First-principles data

Crystal & Space group & Theory & Result \\
\hline
monoclinic Fe$_2$V$_4$O$_{13}$ & P2$_1$/c & r²SCAN+U & min. optical phonon freq. 35 1/cm \\
Y2MoO6 & C2/c & r²SCAN+U+rVV10 & min. optical phonon freq. 93 1/cm; highest zone-centre phonon wavenumber with the longitudinal-optical (LO) correction 881 1/cm; lowest polar phonon frequency 93 1/cm; birefringence Δn at zero frequency 1.002 \\
orthorhombic Fe$_2$Mo$_3$O$_{12}$ & Pbcn & r²SCAN+U & min. optical phonon freq. 17 1/cm \\
rhombohedral Mn$_3$WO$_6$ & R$\bar{3}$ & r²SCAN+U+rVV10 & min. optical phonon freq. 75 1/cm \\